DFT results

Phosphorus incorporated on the selenium sublattice (PSe) (site 4 of 4) in Pt<sub>5</sub>SSe<sub>4</sub>Te<sub>5</sub> (P3m1) (sublattice concentration 1/12) was studied in optB86b-vdW, where its near-Fermi-level density of states (DOS, window half-width ≈ 0.4 eV) equals 0.375 states/eV per atom.
The (100) surface of Co8Pt3 (C2/m) (7.8 Å film) was studied in DFT (PBEsol), where its workfunction equals 4.8 eV.
A neutral native indium interstitial (In<sub>i</sub>) in Ga<sub>3</sub>InSe<sub>4</sub>Te<sub>2</sub> (Cm) (supercell size: 30 atoms, reference: pure elements) was studied in r²SCAN+D4, where its defect formation energy equals 1.8 eV.
Cesium incorporated on the rubidium sublattice (site 3 of 3) in ordered Rb1.5K0.5ZnSn (Pm) (substitution level 1/12) was studied in HSE06 hybrid DFT (remark: doubtful: it includes the strain energy of another functional's geometry), where its energy of substitution equals 0.0 eV.